DFT results

In3AlSe6 (Cm)
functional: r2SCAN+D3(BJ)
remark: doubtful
electron band mass: 0.61 m_e

Mg2SnGeO6 (C2/m)
functional: r2SCAN-L
electron band mass: 0.28 m_e

Zr3TiSe8 (Cm)
functional: DFT-PBEsol
remark: doubtful: the gap is so narrow that the bands may be inverted
electron band mass: 0.31 m_e

Rb5LiSOTe (P4mm)
functional: r2SCAN+D3(BJ)-ATM
electron band mass: 0.40 m_e

La2ScSbTe6 (Cm)
functional: DFT (LDA)
electron band mass: 0.69 m_e

FrAgCu2Te2 (C2/m)
functional: DFT-r2SCAN
electron band mass: 0.38 m_e

RbTl2NbSe4 (I-42m)
functional: DFT-PBEsol
electron band mass: 0.94 m_e

SrAs2Sc2O7 (R32)
functional: DFT-r2SCAN
remark: doubtful
electron band mass: 5.54 m_e

Na2NiPd2Se4 (Fmmm)
functional: DFT-HSE06
electron band mass: 0.38 m_e

RbRhS2 (R-3m)
functional: DFT-r2SCAN
electron band mass: 0.40 m_e

Ba4PTe2I (I4/mmm)
functional: DFT-r2SCAN
electron band mass: 0.37 m_e

Li4ZnN2 (R-3m)
functional: vdW-DF2
electron band mass: 0.71 m_e